DFT results

crystal, space group, system, theory, remark, substitution energy [eV]
stannite copper zinc tin selenide, -, "Ru_Cu, 1/8 substitution", hybrid DFT (HSE06), doubtful: it includes the strain energy of another functional's geometry, 1.90
La3TiAlS7, P63, "Se_S (site 3 of 3), 1/14 substitution", MACE-MPA-0 (machine-learned potential), -, 0.42
Ta4CoP, P4/mcc, "Te_P, 1/4 substitution", DFT-PBEsol, -, 3.64
ordered PbS0.2Se0.8, I4/m, "Ge_Pb (next to 2 S and 4 Se), 1/15 substitution", MACE-MPA-0 (machine-learned potential), -, 0.84
stishovite (SiO2), P42/mnm, "Cd substituting for Si, 1 in 16", DFT (r2SCAN), doubtful, 10.93
Hf3NbCN2, I4mm, "O_C, 1/5 substitution", DFT-PBEsol, -, -2.51
B20 NiSi, P213, "Ge substituting for Si, 1 in 16", hybrid DFT (HSE06), -, 0.61
corundum-type gallium sesquioxide, -, "W_Ga, 1/16 substitution", rev-vdW-DF2, doubtful: it includes the strain energy of another functional's geometry, 3.15
Ba3Cu4Sb4, P-1, "Au substituting for Cu (3-fold site), 1 in 12", vdW-DF2, doubtful: it includes the strain energy of another functional's geometry, -0.48
Ti3Ta3Si4, C2, "Ga_Si (site 3 of 3), 1/12 substitution", DFT (r2SCAN), -, 0.74
Pb3S2Te, P-1, "Br_Te, 1/4 substitution", DFT-PBEsol, -, -0.54
Ga7P2As2Sb3, P1, "Zn_Ga (next to 4 Sb), 1/14 substitution", DFT (r2SCAN), -, 0.43